crystal  space group  functional  calculated band gap Eg [eV]
LaAg2Ga2  I4/mmm  HSE12s  0.00
FrScTe2  P63/mmc  HSE06  1.64
KZnSb  P63/mmc  mBJ  1.49
InGa2Al  Pmmm  optB88-vdW  0.00